{"compound": "hydrogen interstitial near the heterointerface of an amorphous Al2O3 film on amorphous InGa3Zn2O8", "system": "distance to interface 2 = 5.5 Å, in a-InGa3Zn2O8, CN(O) = 1 at q = +1, CN(Ga) = 2 at q = -1", "method": "DFT (r2SCAN)", "remark": "one site in one model; a metastable level in HSE06; the glass itself may hold the carrier; the same calculation in HSE06 missed its lab check", "transition level above valence band of amorphous InGa3Zn2O8 (0/-1) [eV]": 0.79}
{"compound": "V_O with added N near the a-HfO2/a-InGa3Zn2O8 interface", "system": "depth in a-HfO2 = 1.0 Å, relative to interface 1", "method": "TASK", "remark": "one site in one model; includes a wider rearrangement of the stack; the same calculation in HSE06 missed its lab check", "transition level above valence band of amorphous InGa3Zn2O8 (+4/+3) [eV]": 1.17, "transition level above valence band of amorphous InGa3Zn2O8 (+3/-1) [eV]": 1.53}